Relaxed structures from a DFT study of Ru at the coincidence interface of Ir(111) with Ta-terminated WC-type TaN(0001)

They can include metastable forms and reference structures, such as a clean host or a free molecule. Learned potentials proposed many of the starting structures, and made any amorphous part.

A slab (Ir96N39RuTa52), relaxed in r2SCAN with the first 42 atoms held:
188
Lattice="10.8748 0 0 -5.4374 9.4178 0 0 0 34.94" pbc="T T F"
N 0.794 2.904 13.614
N 3.691 3.576 13.62
N -1.304 5.081 13.62
N 1.628 5.771 13.597
N 4.528 6.481 13.614
N -0.437 7.926 13.614
N 2.497 8.654 13.62
N 2.89 0.687 13.651
N 5.841 1.395 13.658
N 8.748 2.189 13.658
N 6.608 4.309 13.658
N -3.405 7.219 13.651
N 5.399 9.405 13.651
Ta 4.644 0.145 15.103
Ta 7.623 0.894 15.105
Ta -0.446 1.777 15.103
Ta 2.394 2.377 15.102
Ta 5.282 3.017 15.105
Ta 8.292 3.983 15.105
Ta 0.354 4.648 15.075
Ta 3.237 5.228 15.075
Ta 6.123 5.971 15.103
Ta -1.693 6.804 15.102
Ta 1.293 7.435 15.075
Ta 4.184 8.131 15.102
Ta -3.809 8.91 15.086
Ir 1.628 5.771 17.238
Ir 1.616 1.017 17.322
Ir 0.355 3.316 17.318
Ir 3.124 3.526 17.295
Ir -1.064 5.597 17.295
Ir 4.391 5.895 17.318
Ir 0.139 8.101 17.318
Ir 5.751 8.137 17.322
Ir -2.483 8.158 17.322
Ir 2.824 8.189 17.295
Ir 9.727 0.962 17.374
Ir 4.289 1.16 17.374
Ir 7.18 5.771 17.374
Ir 6.96 1.103 17.509
Ir 8.442 3.304 17.509
Ir 5.795 3.487 17.509
Ru -0.048 6.256 4.749
Ta 4.542 0.262 6.485
Ta 7.479 0.946 6.511
Ta -0.464 1.666 6.506
Ta 2.472 2.391 6.509
Ta 5.394 3.113 6.521
Ta 8.287 3.804 6.486
Ta 0.385 4.517 6.486
Ta 3.35 5.275 6.481
Ta 6.228 6.005 6.511
Ta -1.764 6.749 6.491
Ta 1.244 7.494 6.487
Ta 4.139 8.185 6.504
Ta -3.808 8.909 6.507
N 1.637 5.769 7.946
N 2.884 0.706 7.966
N 5.805 1.428 7.971
N 8.731 2.146 7.967
N 0.801 2.839 7.979
N 3.728 3.598 7.966
N 6.645 4.313 7.971
N -1.308 5.039 7.951
N 4.564 6.49 7.963
N -3.426 7.229 7.983
N -0.467 7.953 7.951
N 2.49 8.694 7.979
N 5.394 9.394 7.967
Ta 0.373 4.561 9.348
Ta 3.301 5.287 9.347
Ta 1.213 7.464 9.348
Ta 4.557 0.214 9.356
Ta 7.485 0.943 9.367
Ta -0.462 1.666 9.363
Ta 2.466 2.388 9.363
Ta 5.393 3.112 9.371
Ta 8.32 3.839 9.357
Ta 6.227 6.011 9.366
Ta -1.722 6.737 9.354
Ta 4.14 8.188 9.36
Ta -3.811 8.91 9.364
N 2.887 0.696 10.799
N 5.814 1.42 10.802
N 8.738 2.154 10.799
N 0.792 2.873 10.79
N 3.72 3.592 10.792
N 6.645 4.318 10.802
N -1.306 5.048 10.782
N 1.628 5.771 10.771
N 4.555 6.494 10.789
N -3.395 7.218 10.8
N -0.464 7.943 10.782
N 2.47 8.673 10.791
N 5.394 9.397 10.797
Ta 4.565 0.209 12.231
Ta 7.494 0.944 12.238
Ta -0.462 1.678 12.232
Ta 2.466 2.384 12.228
Ta 5.391 3.104 12.239
Ta 8.313 3.846 12.236
Ta 0.37 4.57 12.21
Ta 3.297 5.282 12.212
Ta 6.218 6.007 12.233
Ta -1.723 6.738 12.224
Ta 1.217 7.46 12.21
Ta 4.142 8.189 12.227
Ta -3.809 8.91 12.235
Ir 0.256 0.257 19.609
Ir 2.977 0.299 19.609
Ir 8.369 0.262 19.647
Ir 1.657 2.651 19.619
Ir 4.362 2.688 19.647
Ir -2.409 4.945 19.648
Ir 0.295 4.965 19.613
Ir 2.992 5.02 19.614
Ir -3.785 7.34 19.609
Ir -1.087 7.307 19.62
Ir 1.597 7.329 19.614
Ir 4.317 7.356 19.619
Ir 5.65 0.263 19.651
Ir -1.049 2.591 19.651
Ir 7.066 2.631 19.712
Ir 5.721 5.043 19.651
Ir 0.289 1.833 21.84
Ir 2.995 1.851 21.842
Ir -1.069 4.182 21.846
Ir 1.645 4.2 21.836
Ir 4.355 4.228 21.846
Ir -2.447 6.549 21.842
Ir 0.261 6.543 21.836
Ir 2.983 6.57 21.836
Ir 5.71 6.578 21.839
Ir -3.808 8.91 21.831
Ir -1.111 8.901 21.84
Ir 1.603 8.902 21.846
Ir 4.342 8.913 21.843
Ir 5.696 1.848 21.861
Ir 8.432 1.835 21.861
Ir 7.074 4.212 21.861
Ir 1.632 1.061 24.075
Ir 4.345 1.056 24.072
Ir 7.065 1.058 24.069
Ir 9.792 1.062 24.072
Ir 0.276 3.416 24.067
Ir 2.99 3.416 24.066
Ir 5.705 3.42 24.069
Ir 8.43 3.416 24.068
Ir -1.09 5.769 24.066
Ir 1.629 5.771 24.057
Ir 4.345 5.776 24.067
Ir 7.063 5.776 24.071
Ir -2.451 8.124 24.075
Ir 0.267 8.121 24.067
Ir 2.987 8.127 24.066
Ir 5.708 8.128 24.075
Ir 0.273 0.278 26.282
Ir 2.989 0.275 26.281
Ir 5.707 0.275 26.278
Ir 8.428 0.277 26.277
Ir -1.086 2.632 26.278
Ir 1.633 2.632 26.279
Ir 4.348 2.631 26.276
Ir 7.067 2.632 26.276
Ir -2.449 4.987 26.276
Ir 0.272 4.985 26.276
Ir 2.989 4.988 26.276
Ir 5.706 4.988 26.278
Ir -3.809 7.341 26.282
Ir -1.09 7.338 26.279
Ir 1.629 7.339 26.276
Ir 4.346 7.343 26.279
Ir 5.708 1.846 28.448
Ir 8.428 1.847 28.448
Ir -1.088 4.2 28.448
Ir 1.633 4.201 28.448
Ir 4.351 4.202 28.448
Ir 7.068 4.202 28.448
Ir 0.27 6.554 28.448
Ir 2.989 6.558 28.448
Ir 1.629 8.911 28.448
Ir 0.273 1.848 28.451
Ir 2.992 1.845 28.452
Ir -2.45 6.555 28.451
Ir 5.707 6.556 28.451
Ir -3.807 8.91 28.453
Ir -1.088 8.909 28.451
Ir 4.349 8.913 28.452

A slab (Ir95N39RuTa52, net moment 3.9 μB), relaxed in r2SCAN with the first 42 atoms held:
187
Lattice="10.8748 0 0 -5.4374 9.4178 0 0 0 34.94" pbc="T T F"
N 0.794 2.904 13.614
N 3.691 3.576 13.62
N -1.304 5.081 13.62
N 1.628 5.771 13.597
N 4.528 6.481 13.614
N -0.437 7.926 13.614
N 2.497 8.654 13.62
N 2.89 0.687 13.651
N 5.841 1.395 13.658
N 8.748 2.189 13.658
N 6.608 4.309 13.658
N -3.405 7.219 13.651
N 5.399 9.405 13.651
Ta 4.644 0.145 15.103
Ta 7.623 0.894 15.105
Ta -0.446 1.777 15.103
Ta 2.394 2.377 15.102
Ta 5.282 3.017 15.105
Ta 8.292 3.983 15.105
Ta 0.354 4.648 15.075
Ta 3.237 5.228 15.075
Ta 6.123 5.971 15.103
Ta -1.693 6.804 15.102
Ta 1.293 7.435 15.075
Ta 4.184 8.131 15.102
Ta -3.809 8.91 15.086
Ir 1.628 5.771 17.238
Ir 1.616 1.017 17.322
Ir 0.355 3.316 17.318
Ir 3.124 3.526 17.295
Ir -1.064 5.597 17.295
Ir 4.391 5.895 17.318
Ir 0.139 8.101 17.318
Ir 5.751 8.137 17.322
Ir -2.483 8.158 17.322
Ir 2.824 8.189 17.295
Ir 9.727 0.962 17.374
Ir 4.289 1.16 17.374
Ir 7.18 5.771 17.374
Ir 6.96 1.103 17.509
Ir 8.442 3.304 17.509
Ir 5.795 3.487 17.509
Ta 4.556 0.216 6.506
Ta 7.484 0.942 6.506
Ta -0.464 1.665 6.506
Ta 2.465 2.388 6.504
Ta 5.393 3.113 6.506
Ta 8.319 3.838 6.506
Ta 0.372 4.562 6.5
Ta 3.302 5.287 6.5
Ta 6.229 6.012 6.506
Ta -1.72 6.736 6.504
Ta 1.209 7.462 6.5
Ta 4.138 8.186 6.504
Ta -3.809 8.91 6.507
N 2.883 0.697 7.97
N 5.812 1.423 7.971
N 8.739 2.149 7.971
N 0.792 2.872 7.966
N 3.72 3.595 7.966
N 6.646 4.321 7.971
N -1.302 5.046 7.966
N 1.628 5.77 7.961
N 4.557 6.495 7.966
N -3.393 7.22 7.97
N -0.464 7.944 7.966
N 2.466 8.67 7.966
N 5.394 9.394 7.97
Ta 4.557 0.215 9.36
Ta 7.486 0.942 9.361
Ta -0.463 1.667 9.36
Ta 2.465 2.388 9.357
Ta 5.393 3.112 9.361
Ta 8.318 3.84 9.361
Ta 0.372 4.564 9.351
Ta 3.301 5.286 9.351
Ta 6.227 6.012 9.36
Ta -1.72 6.737 9.357
Ta 1.211 7.462 9.351
Ta 4.139 8.187 9.357
Ta -3.809 8.91 9.362
N 2.886 0.696 10.799
N 5.815 1.421 10.8
N 8.738 2.153 10.8
N 0.792 2.873 10.789
N 3.721 3.59 10.789
N 6.643 4.319 10.8
N -1.307 5.048 10.789
N 1.628 5.771 10.778
N 4.556 6.495 10.789
N -3.395 7.218 10.799
N -0.463 7.943 10.789
N 2.47 8.673 10.789
N 5.394 9.397 10.799
Ta 4.565 0.209 12.232
Ta 7.494 0.944 12.236
Ta -0.461 1.677 12.232
Ta 2.466 2.384 12.226
Ta 5.391 3.104 12.236
Ta 8.312 3.846 12.236
Ta 0.37 4.569 12.212
Ta 3.297 5.282 12.212
Ta 6.218 6.008 12.232
Ta -1.723 6.738 12.226
Ta 1.217 7.46 12.212
Ta 4.142 8.189 12.226
Ta -3.809 8.91 12.234
Ir 0.256 0.257 19.61
Ir 2.977 0.299 19.609
Ir 8.369 0.262 19.648
Ir -1.049 2.591 19.65
Ir 1.657 2.651 19.619
Ir 4.362 2.689 19.647
Ir -2.408 4.945 19.647
Ir 0.295 4.965 19.614
Ir 2.992 5.02 19.613
Ir -3.784 7.34 19.609
Ir -1.087 7.306 19.619
Ir 1.597 7.329 19.613
Ir 4.316 7.356 19.619
Ir 5.651 0.263 19.651
Ir 7.066 2.631 19.712
Ir 5.721 5.042 19.651
Ir 0.289 1.831 21.835
Ir 2.994 1.851 21.842
Ir -1.068 4.182 21.846
Ir 1.644 4.2 21.837
Ir 4.354 4.229 21.846
Ir 0.261 6.542 21.837
Ir -2.449 6.551 21.838
Ir 2.985 6.57 21.831
Ir 5.71 6.578 21.841
Ir -3.808 8.91 21.833
Ir -1.11 8.9 21.84
Ir 1.603 8.901 21.846
Ir 4.342 8.913 21.844
Ir 5.696 1.848 21.86
Ir 8.433 1.836 21.861
Ir 7.076 4.212 21.861
Ir 1.631 1.063 24.075
Ir 4.344 1.055 24.072
Ir 7.066 1.058 24.069
Ir 9.794 1.063 24.072
Ir 0.275 3.424 24.074
Ir 2.988 3.418 24.066
Ir 5.705 3.42 24.069
Ir 8.433 3.417 24.069
Ir -1.083 5.765 24.072
Ir 1.622 5.767 24.063
Ir 4.343 5.776 24.068
Ir 7.065 5.776 24.072
Ir -2.449 8.122 24.076
Ir 0.267 8.119 24.068
Ir 2.987 8.125 24.066
Ir 5.708 8.128 24.076
Ir 0.273 0.28 26.28
Ir 2.989 0.274 26.277
Ir 5.708 0.272 26.276
Ir 8.428 0.277 26.272
Ir -1.08 2.642 26.276
Ir 1.627 2.643 26.276
Ir 4.346 2.632 26.274
Ir 7.07 2.633 26.274
Ir -2.436 4.986 26.274
Ru 0.272 4.985 26.29
Ir 2.976 4.988 26.273
Ir 5.707 4.989 26.274
Ir -3.806 7.34 26.281
Ir -1.083 7.326 26.276
Ir 1.623 7.328 26.274
Ir 4.345 7.342 26.278
Ir 2.993 1.845 28.446
Ir 5.708 1.846 28.444
Ir 8.427 1.846 28.443
Ir 0.272 1.851 28.448
Ir -1.079 4.205 28.44
Ir 1.624 4.206 28.44
Ir 4.352 4.201 28.443
Ir 7.067 4.201 28.443
Ir 0.27 6.543 28.44
Ir -2.448 6.553 28.449
Ir 2.987 6.556 28.445
Ir 5.707 6.554 28.446
Ir -3.805 8.912 28.449
Ir -1.088 8.909 28.445
Ir 1.629 8.912 28.443
Ir 4.347 8.914 28.448

A slab (Ir95N39RuTa52, net moment 3.9 μB), relaxed in r2SCAN with the first 42 atoms held:
187
Lattice="10.8748 0 0 -5.4374 9.4178 0 0 0 34.94" pbc="T T F"
N 0.794 2.904 13.614
N 3.691 3.576 13.62
N -1.304 5.081 13.62
N 1.628 5.771 13.597
N 4.528 6.481 13.614
N -0.437 7.926 13.614
N 2.497 8.654 13.62
N 2.89 0.687 13.651
N 5.841 1.395 13.658
N 8.748 2.189 13.658
N 6.608 4.309 13.658
N -3.405 7.219 13.651
N 5.399 9.405 13.651
Ta 4.644 0.145 15.103
Ta 7.623 0.894 15.105
Ta -0.446 1.777 15.103
Ta 2.394 2.377 15.102
Ta 5.282 3.017 15.105
Ta 8.292 3.983 15.105
Ta 0.354 4.648 15.075
Ta 3.237 5.228 15.075
Ta 6.123 5.971 15.103
Ta -1.693 6.804 15.102
Ta 1.293 7.435 15.075
Ta 4.184 8.131 15.102
Ta -3.809 8.91 15.086
Ir 1.628 5.771 17.238
Ir 1.616 1.017 17.322
Ir 0.355 3.316 17.318
Ir 3.124 3.526 17.295
Ir -1.064 5.597 17.295
Ir 4.391 5.895 17.318
Ir 0.139 8.101 17.318
Ir 5.751 8.137 17.322
Ir -2.483 8.158 17.322
Ir 2.824 8.189 17.295
Ir 9.727 0.962 17.374
Ir 4.289 1.16 17.374
Ir 7.18 5.771 17.374
Ir 6.96 1.103 17.509
Ir 8.442 3.304 17.509
Ir 5.795 3.487 17.509
Ta 4.556 0.216 6.505
Ta 7.484 0.942 6.506
Ta -0.464 1.665 6.505
Ta 2.465 2.388 6.504
Ta 5.393 3.113 6.506
Ta 8.319 3.838 6.506
Ta 0.372 4.562 6.5
Ta 3.302 5.287 6.5
Ta 6.229 6.012 6.505
Ta -1.72 6.736 6.504
Ta 1.209 7.462 6.5
Ta 4.138 8.186 6.504
Ta -3.809 8.91 6.507
N 2.883 0.697 7.97
N 5.812 1.423 7.971
N 8.739 2.149 7.971
N 0.792 2.872 7.966
N 3.72 3.595 7.966
N 6.646 4.321 7.971
N -1.302 5.046 7.966
N 1.628 5.77 7.961
N 4.557 6.495 7.966
N -3.393 7.22 7.97
N -0.464 7.944 7.966
N 2.466 8.67 7.966
N 5.394 9.394 7.97
Ta 4.557 0.215 9.36
Ta 7.486 0.942 9.361
Ta -0.463 1.667 9.36
Ta 2.465 2.388 9.357
Ta 5.393 3.112 9.361
Ta 8.318 3.84 9.361
Ta 0.372 4.564 9.351
Ta 3.301 5.286 9.351
Ta 6.227 6.012 9.36
Ta -1.72 6.737 9.357
Ta 1.211 7.462 9.351
Ta 4.139 8.187 9.357
Ta -3.809 8.91 9.362
N 2.886 0.696 10.799
N 5.815 1.421 10.8
N 8.738 2.153 10.799
N 0.792 2.873 10.789
N 3.721 3.59 10.789
N 6.643 4.319 10.8
N -1.307 5.048 10.789
N 1.628 5.771 10.778
N 4.556 6.495 10.789
N -3.395 7.218 10.799
N -0.463 7.943 10.789
N 2.47 8.673 10.789
N 5.394 9.397 10.799
Ta 4.565 0.209 12.232
Ta 7.494 0.944 12.236
Ta -0.461 1.677 12.232
Ta 2.466 2.384 12.226
Ta 5.391 3.104 12.236
Ta 8.312 3.846 12.236
Ta 0.37 4.569 12.212
Ta 3.297 5.282 12.212
Ta 6.218 6.008 12.232
Ta -1.723 6.738 12.226
Ta 1.217 7.461 12.212
Ta 4.142 8.189 12.226
Ta -3.809 8.91 12.234
Ir 0.256 0.257 19.61
Ir 2.977 0.299 19.61
Ir 8.37 0.261 19.647
Ir 1.657 2.652 19.618
Ir 4.361 2.689 19.646
Ir -2.408 4.946 19.647
Ir 0.296 4.965 19.612
Ir 2.992 5.021 19.613
Ir 5.721 5.044 19.65
Ir -3.784 7.341 19.609
Ir -1.087 7.307 19.619
Ir 1.597 7.329 19.613
Ir 4.317 7.356 19.618
Ir 5.65 0.263 19.65
Ir -1.047 2.59 19.65
Ir 7.066 2.632 19.714
Ir 0.29 1.833 21.84
Ir 2.995 1.851 21.843
Ir -1.068 4.182 21.845
Ir 1.645 4.2 21.835
Ir 4.355 4.229 21.845
Ir 0.261 6.544 21.835
Ir -2.447 6.55 21.843
Ir 2.983 6.57 21.835
Ir 5.71 6.58 21.84
Ir -3.808 8.91 21.834
Ir -1.111 8.901 21.84
Ir 1.603 8.903 21.845
Ir 4.343 8.913 21.843
Ir 5.697 1.849 21.859
Ir 8.431 1.836 21.859
Ir 7.075 4.211 21.859
Ir 1.633 1.06 24.079
Ir 4.347 1.057 24.065
Ir 7.066 1.059 24.067
Ir 9.792 1.063 24.065
Ir 0.277 3.415 24.067
Ir 2.991 3.416 24.066
Ir 5.706 3.42 24.068
Ir 8.431 3.417 24.067
Ir -1.09 5.77 24.066
Ir 1.629 5.771 24.056
Ir 4.347 5.778 24.068
Ir 7.064 5.775 24.065
Ir -2.452 8.125 24.079
Ir 0.266 8.122 24.068
Ir 2.989 8.128 24.066
Ir 5.709 8.13 24.079
Ir 0.28 0.275 26.302
Ir 2.983 0.271 26.301
Ir 5.707 0.277 26.273
Ir 8.429 0.279 26.272
Ir -1.086 2.631 26.273
Ir 1.634 2.633 26.28
Ir 4.349 2.63 26.271
Ir 7.068 2.633 26.277
Ir -2.45 4.988 26.272
Ir 0.272 4.985 26.276
Ir 2.99 4.988 26.276
Ir 5.709 4.989 26.273
Ir -3.808 7.35 26.301
Ir -1.089 7.338 26.28
Ir 1.629 7.341 26.276
Ir 4.347 7.344 26.281
Ir 0.276 1.848 28.448
Ir 2.991 1.846 28.45
Ir 5.706 1.845 28.446
Ir 8.431 1.846 28.446
Ir -1.088 4.2 28.447
Ir 1.633 4.2 28.448
Ir 4.352 4.202 28.448
Ir 7.068 4.206 28.446
Ir -2.449 6.558 28.449
Ir 0.269 6.555 28.448
Ir 2.99 6.559 28.448
Ir 5.706 6.559 28.448
Ru -3.807 8.911 28.429
Ir -1.089 8.907 28.448
Ir 1.63 8.912 28.448
Ir 4.351 8.912 28.45
